Simulation summary

## hydrogenated amorphous silicon carbonitride (SiCN:H) with 39% H (modelled as Si36N22C28H54), reaction Si-N + HCl → Si-Cl + H-N of one molecule with one Si-N bond, at one 1.77 Å bond picked as typical, with the attacked Si bonded to 3 N and 1 C, and the leaving N to 3 Si at angles of 118° and 122° to the bond, in the product
r²SCAN+rVV10 results
remark: the glass is a bond-switching model
Bader charge of the attacked Si: 2.98 e
Bader charge of the leaving N: -2.03 e
Bader charge of the molecule's Cl: -0.79 e
Bader charge of the transferred H: 0.48 e

## hydrogenated amorphous silicon-carbon alloy (a-SiC:H) with 42 at.% H (model composition Si₄₀C₄₄H₆₀), reaction Si-Si + NH3 → Si-NH2 + H-Si of one molecule with one Si-Si bond, at one 2.39 Å bond picked for a low product, with the attacked Si bonded to 1 H, 2 C and 1 Si, and the leaving Si to 2 C and 2 Si at angles of 95°, 115° and 130° to the bond, at the transition state
r²SCAN+rVV10 results
remark: the glass is a bond-switching model; other bonds change too
Bader charge of the attacked Si: 2.67 e
Bader charge of the leaving Si: 1.43 e
Bader charge of the molecule's N: -1.38 e
Bader charge of the transferred H: -0.19 e